hydroxyl-terminated MgO(111) with 13.1 bridging OH groups per square nanometer, surface O atom (bonded to 3 Mg, and to Hf of the adsorbate; 0.1 Å above the adsorbate-free surface's top heavy atom) beside the adsorbed product of the step O-H* + HfCl4 → O-HfCl3* + HCl, adsorbed at a surface density of 1.09 × 10¹⁴ per cm² by r2SCAN+rVV10 (remark: the product may have lower forms) → shortest bond length O-Mg 2.04 Å, longest bond length O-Mg 2.11 Å, bond length O-Hf (to the adsorbate) 1.93 Å